Simulation summary

At the LDA level, NaSc7C6 (P21) (far pair) (remark: doubtful: it includes the strain energy of another functional's geometry) shows an energy of the pair relative to the two isolated defects of 0.558 eV.
According to HSE03, monoclinic Ta7PbW8 (C2/m) (far pair) (remark: doubtful: it includes the strain energy of another functional's geometry) has an energy of the pair relative to the two isolated defects of -0.156 eV.